crystal  space group  case  functional  remark  transition level above valence band (+1/0) [eV]  pressure coefficient of the transition level's height above the valence band (+1/0) [meV/GPa]  pressure coefficient of the transition level's depth below the conduction band (+1/0) [meV/GPa]
HfZrO4  Pc  Al on Zr's site next to a vacancy of O, an ordered alloy, in its lowest form at each charge  DD-r2SCAN  its two charges lie on unlike sites or axes; not checked against measurements  4.35  -42  55